the reaction Ru(EtCp)(dmpd)* → Ru(EtCp)* + dmpd* on Ru(0001) precovered with 1.3 dmpd per nm², 1.59 nm² cell, dmpd: 2,4-dimethylpentadienyl
functional: RPBE//rev-vdW-DF2
remark: only an estimate, as no saddle converged; it binds differently on the clean surface; the clean surface's value is doubtful
difference in gas-referenced transition-state energy between the covered and clean surfaces (covered − clean): 1.55 eV

reaction MoCp(CO)2(NO)* → MoCp(CO)2* + NO* on Mo(110) precovered with 1.1 (Cp) per nm², A = 1.75 nm²
functional: RPBE//rev-vdW-DF2
remark: only an estimate, as no saddle converged; the clean surface's value is doubtful
difference in gas-referenced transition-state energy between the covered and clean surfaces (covered − clean): -0.02 eV